DFT results

orthorhombic Mg$_{2}$MnSe$_{3}$ (No. 44)
functional: BEEF-vdW
largest single-site spin moment (m$_{max}$): 4.287 μ_B

triclinic C$_{8}$H$_{8}$OSe$_{2}$ (No. 2), at 2 GPa
functional: r²SCAN+D3(BJ)
mean atomic volume: 9.6 A^3/atom

tetragonal MgIrAgIn (No. 111)
functional: MS-PBEl
remark: doubtful: it includes the strain energy of another functional's geometry
E$_{form}$: -0.19 eV per atom

KAl6 (Pm-3m)
functional: DFT-r2SCAN
electronic density of states near the Fermi level (within about 0.2 eV): 0.559 states/eV per atom
elastic constant C$_{11}$: 63.55 GPa
elastic constant C$_{12}$: 16.27 GPa
elastic constant C$_{44}$: 0.62 GPa

tetragonal FeCo$_{3}$Zn$_{4}$ (No. 123)
functional: SevenNet-l3i5 (machine-learned potential)
bulk modulus B$_{0}$: 146 GPa

orthorhombic Cs$_{3}$TaO$_{4}$ (No. 44)
functional: DFT-HSE06
calculated E$_{g}$ (direct): 4.688 eV

hexagonal VPt$_{3}$ (No. 194), ferromagnetic configuration
functional: WC
electronic density of states near the Fermi level (within about 0.2 eV): 1.025 states/eV per atom
DOS spin polarization near E$_{F}$: 33.47 %
largest single-site spin moment (m$_{max}$): 0.848 μ_B
experimental value: VPt3 (phase not stated): ordered moment 1 μB (for V, 1.7 K, atomically ordered)

tetragonal InNbPt$_{2}$ (No. 123)
functional: DFT (LDA)
remark: doubtful: it includes the strain energy of another functional's geometry
E$_{form}$: -0.51 eV per atom

tetragonal CoNi$_{2}$In (No. 119)
functional: DFT (LDA)
calculated electronic band gap: 0.00 eV

Ce2S2Te (I4/mmm)
functional: DFT-HSE06
magnetic moment per atom: 0.40 μB per atom

tetragonal Co$_{3}$GeTe$_{4}$ (No. 121)
functional: r²SCAN+rVV10
electronic density of states near the Fermi level (within about 0.2 eV): 0.538 states/eV per atom
DOS spin polarization near E$_{F}$: -87.90 %
largest single-site spin moment (m$_{max}$): 2.152 μ_B

SnGeSi8 (Imm2), +2% uniaxial strain along [001]
functional: PBE0
calculated electronic band gap: 1.43 eV